Computed values

1. TiAlN2 in I4_1/amd, diffusion of interstitial Br, kick-out ground state (Br substituting for N, the N ejected), highest-energy transition state for 2D diffusion within the (001) plane, 2 Al, 4 N and 3 Ti neighbours of Br, N atoms pushed off their sites: DFT (r2SCAN) QTAIM atomic charge q(Br) -0.80 e, volume of the Br atom's Bader basin 16.2 Å3
2. pristine bixbyite-type In2O3(111), Br atom (bonded to 2 In of the surface) of reacted HBr (split into Br (on In) and H (on O)), surface coverage 0.56 nm⁻²: r2SCAN on r2SCAN+rVV10 geometries (remark: other products may be lower) Bader effective charge of bromine in the ground state -0.62 e, final-state Bader charge of Br, including the core-hole charge 0.05 e, extra electrons in the adsorbate's Bader volumes with the core hole relative to the ground state (overestimate of charge transfer) 0.32